Crystal	Space group	Case	Method	Result
PbCdSTe	P4/mmm, no. 123	at a pressure of 0.5 GPa	PET-OMat-S (machine-learned potential)	V/N 28.5 A^3/atom
GaAuS3	C2/c, no. 15	-	HSE06@PBE	computed minimum direct band gap 1.243 eV